Computed values

LAK on r2SCAN geometries predicts that an In atom (neighbours O at 2.05, 2.10, 2.17, 2.19 and 2.21 Å; nearest metal Ga at 2.97 Å; 2.49 Å from the defect) at an O vacancy (charge +1; the missing O was bonded to 3 In and 1 Zn; nearest metals In at 1.8 Å, Zn at 1.9 Å, In at 2.5 Å, In at 2.6 Å and Ga at 3.5 Å) in InGaZnO4 in the amorphous state (remark: not checked against measurements; a learned potential made the glass; the isotropic part lacks core polarization; this form is never the stable one in HSE06) has an A_iso(¹¹⁵In) of -29.2 MHz, a principal value of A(¹¹⁵In) with the smallest magnitude of -26.7 MHz, a principal ¹¹⁵In hyperfine coupling constant of intermediate magnitude of -30.2 MHz and a strongest principal hyperfine coupling to the indium-115 nucleus of -30.8 MHz.